DFT results

With ωB97M-V/SMD//B3LYP-D4, we obtain for the aqueous cleavage of the Si-Si bond of SiF-Si at a corner of a ten-atom cage cut from silicon and capped with H, as on a (111) face (a cluster model of silicon) by acid hydrolysis with H3O⁺ (associative pathway, 3 additional explicit waters, etchant concentration 1 mol/L) (remark: this method missed its lab check; no saddle was found, so a constrained structure stands in for it; probably too high, as the hydronium must stay beside the bond) an electronic energy of transition state 2 with respect to the isolated reactants, Si-Si cleavage and H transfer of 102.3 kJ/mol.